DFT results

Compound & Space group & Method & D(E) averaged from about 0.4 eV below to about 0.4 eV above E$_{F}$ [states/eV per atom] \\
\hline
LaYZnAl & F-43m & MVS & 0.582 \\